| Crystal | Space group | System | Theory | Remark | Result | expt. |
|---|---|---|---|---|---|---|
| Ti3IrSi4 | Pm | Zn substituting for Si (site 1 of 4), 1 in 16 | PBEsol | - | a 4.912 Å; lattice constant b 3.768 Å; c 6.126 Å; mean dopant-site bond length (CN = 9) 2.574 Å; volumetric strain based on volume per atom 0.296 % | - |
| NiAs-type CrSb | P63/mmc | - | PBE | - | density of states within about 0.2 eV of the Fermi energy 0.521 states/eV per atom; average electron speed at the Fermi level 4.928 10⁵ m/s; spin polarization near the Fermi level 30.75 %; maximum atom-resolved spin moment 3.151 μ_B | ordered moment 2.7 μB (for Cr, 298 K, neutron diffraction) |
| Ga₃P₂As | P3m1 | - | HSE06@PBE | - | calculated maximum gap around the Fermi energy 2.058 eV; calculated energy of the lowest unoccupied state relative to the highest occupied state 2.058 eV | - |
| IrO₂ (iridium oxide) | P4₂/mnm | P_O, 1/16 substitution | SevenNet-0 (machine-learned potential) | - | substitution energy 3.4 eV | - |
| InGaBN3 | P63/m | - | LDA | - | CBM effective mass 0.38 mₑ | - |
| CrGe₂Se₂S | Immm | - | PBEsol | doubtful: the cell and its end members may not have kept one structure | energy of mixing ΔE_mix (reference states: CrGe₂Se₃ and CrGe₂S₃, both in space group Immm) 14.66 meV/atom | - |
| InGaSe₂ | P-3m1 | free-standing 2D crystal, 1 ML | LDA | doubtful | E_vac − E_VBM 6.3 eV | - |
| Sb₂SeTe₂ | Pm | - | PBE | - | enthalpy of formation -0.2 eV atom⁻¹ | - |
| WMoC | Pnc2 | - | r²SCAN | - | enthalpy of formation -0.1 eV atom⁻¹ | - |
| In₂AlNP₂ | P3m1 | neutral V_Al, cell size N_atoms = 24 | HSE06 | doubtful | total magnetic moment per cell 0.500 μ_B; maximum atom-resolved spin moment 0.057 μ_B | - |
| WSeTe | P6₃mc | free-standing 2D crystal, 2-layer stack | PBE | doubtful | E_vac − E_VBM 5.3 eV | - |
| Y2PdNiBi2 | R3m | Au substituting for Ni, 1 in 4 | MACE-MPA-0+D3(BJ) (machine-learned potential) | - | substitution energy 0.0 eV | - |
| 4H-silicon carbide (10-10) surface | - | 10.7 Å layer with hydrogen surface passivation | PET-OMat-S (machine-learned potential) | - | surface energy γ relative to the bulk crystal and gas-phase H₂ -0.168 J m⁻² | - |
| GaAlN₂ | Pm | - | HSE06@PBE | - | calculated maximum gap around the Fermi energy 4.296 eV; calculated energy of the lowest unoccupied state relative to the highest occupied state 4.296 eV | - |
| 1T-niobium disulfide | P-3m1 | - | optB88-vdW | - | density of states within about 0.4 eV of the Fermi energy 0.554 states/eV per atom; maximum phonon frequency at Γ (simulation cell) 382.6 cm-1 | - |
| CdSbS2Br | C2/m | - | r2SCAN+D3(BJ) | - | calculated maximum gap around the Fermi energy 1.905 eV; calculated energy of the lowest unoccupied state relative to the highest occupied state 1.905 eV | - |
| YLu₃Ni₄Sb₄ | P-43m | - | PBEsol | - | arithmetic mean of the Voigt and Reuss shear moduli 66.67 GPa; Hill Young's modulus E_H 165.3 GPa; maximum phonon frequency at Γ (simulation cell) 219.2 cm-1; energy of mixing ΔE_mix (reference states: LuNiSb and YNiSb, both in space group F-43m) 1.947 meV/atom; Poisson's ratio (Voigt–Reuss–Hill average) 0.240; longitudinal sound velocity v_l (polycrystalline) 4.578 km s⁻¹ | - |
| BC₂N | P222₁ | - | MS2 | doubtful: it includes the strain energy of another functional's geometry | enthalpy of formation -0.2 eV atom⁻¹ | - |
| alpha-germanium telluride (11-20) surface | - | 8.5 Å thick layer | HSEsol | - | calculated E_gap 1.0 eV | bulk GeTe (R3m): optical gap 0.5 eV |
| MoN (molybdenum mononitride) | P6₃/mmc | (10-10)-oriented surface, 5.0 Å thick layer | r²SCAN | - | WF 4.5 eV | MoN (phase not stated): work function 5.33 eV (capacitor top electrode material) |
| Janus SnSSe | P3m1 | sheet, 4 layers | HSEsol | doubtful: the run may have ended in a false, metastable or unconverged electronic or spin state | E_vac − E_CBM 5.6 eV | - |
| WSn3S8 | R-3m | - | MACE-MPA-0 (machine-learned potential) | - | bulk elastic modulus 36 GPa | - |
| LaBO₃ (lanthanum borate) | Pnma | (010)-oriented surface, 5.1 Å thick layer | PBEsol | - | calculated direct gap E_g,dir 3.619 eV | - |
| GaAlAs₂ | R3m | neutral As_Ga (site 2 of 2), cell size N_atoms = 32 | PBEsol | doubtful | total magnetic moment per cell 0.130 μ_B; maximum atom-resolved spin moment 0.015 μ_B | - |